{"compound": "SrLa3Ni2O8", "space_group": "Amm2", "system": "transition: either", "method": "HSE06 fit to orders", "Curie-Weiss temperature from HSE06 energy mapping [K]": 178}
{"compound": "Zn7Fe2O10", "space_group": "R3m", "system": "transition: Néel", "method": "HSE06 fit to orders", "Curie-Weiss temperature from HSE06 energy mapping [K]": -705}